DFT results

| Compound | Symmetry | Case | Functional | Result |
|---|---|---|---|---|
| Sc3Zn4Si2 | No. 157 | substitutional germanium impurity at the silicon site, substituted fraction x = 1/6 | OFR2 | DOS near E_F (about ±0.4 eV) 0.372 states/eV per atom |
| La3Pt2Ge4 | C2/m | - | GGA-PBEsol | ΔH_f -1.02 eV per atom |